21R-silicon carbide, [0001] axis strained by +1.5%, remaining dimensions unchanged by DFT-PBEsol -> electron effective mass 0.51 m0; vs experiment: unstrained SiC (α, P63mc): electron mass 0.6 m_e (averaged effective mass)
indium monoselenide, sheet, uniaxial strain of +1% parallel to the shortest primitive vector by LDA (VWN) -> electron effective mass 0.31 m0
ordered Ge0.5Sn0.5O2 in P2_1 by DFT-PBE -> electron effective mass 0.45 m0
NaLiNb2O6 in R3, [0001] axis strained uniaxially by -0.8% by DFT-PBEsol -> electron effective mass 1.20 m0
calcium sulfate in F-43m, pressurized to 3 GPa by DFT-PBEsol -> electron effective mass 0.71 m0
Sr2HfSnO6 in I4/m by AM05 (remark: doubtful) -> electron effective mass 0.38 m0
InGaAsP in Cm, (010) plane strained biaxially by -3%, remaining dimensions unchanged by WC -> electron effective mass 0.06 m0
PbMg4Se5 in Imm2, cell parameters taken from PbCd4Se5 by DFT (LDA) (remark: doubtful) -> electron effective mass 0.70 m0